First-principles data

[GW (G0W0 from PBE)] Mo2SeTe3 [P3m1], +1.5% biaxial strain in the (0001) plane (remark: doubtful: the gap is so narrow that the bands may be crossed or inverted): calculated band gap = 0.12 eV
[r2SCAN+D3(BJ)] monoclinic ordered W0.25Mo0.75Se0.75Te1.25 [Pm], +3% (001) biaxial strain: calculated band gap = 0.00 eV
[LDA] YBiSc8Ga2N12 [C2/m]: calculated band gap = 0.00 eV
[PBEsol] hexagonal Cs3Cl2Br [P-6m2]: calculated band gap = 4.28 eV
[HSE06] tetragonal ordered CaTe0.5Se0.5 [P4mm], ordered P4mm structure with 33% unlike-atom pairs: calculated band gap = 2.30 eV
[PBE+D3(BJ)] rhombohedral InSb3Se3Te3 [R3m] (remark: doubtful: the gap is so narrow that the bands may be crossed or inverted): calculated band gap = 0.12 eV
[PBEsol] monoclinic InSc5N6 [P2/m]: calculated band gap = 0.43 eV
[PBE] tetragonal ordered Hf0.25Zr0.75O2 [P-4m2]: calculated band gap = 4.17 eV
[LDA] orthorhombic NiCo2VSi2 [Pmc2_1]: calculated band gap = 0.00 eV
[HSE06@PBE] tetragonal AlIn2P3 [I-4m2]: calculated band gap = 2.09 eV
[PBE] orthorhombic Nb2TaSrO6 [Amm2], under uniaxial strain of +1.6% in the [001] direction: calculated band gap = 0.00 eV
[PBEsol] rhombohedral ordered Ge0.75Si0.25O2 [R-3]: calculated band gap = 1.69 eV